Calculated properties

cubic Mn4C (Pm-3m) by DFT-r2SCAN → density of states within about 0.2 eV of the Fermi level 0.734 states/eV per atom, spin polarisation near the Fermi level -32.46 %, elastic constant C44 71.95 GPa, largest spin moment on one atom 4.000 μB
orthorhombic MnFeGa (Pnma) by DFT-PBEsol (remark: without LO-TO splitting) → highest zone-center phonon 297 cm⁻¹
tetragonal Cu3Ge (copper germanide) (I4/mmm) by r2SCAN-L (remark: doubtful: it includes the strain energy of another functional's geometry) → formation energy 0.07 eV per atom
ilmenite-type magnesium metasilicate by GLLB-SC → calculated smallest direct gap 10.10 eV; vs experiment: MgSiO3 (enstatite, Pbca): band gap = 8.8 eV (300 K, normal-incidence specular reflectance)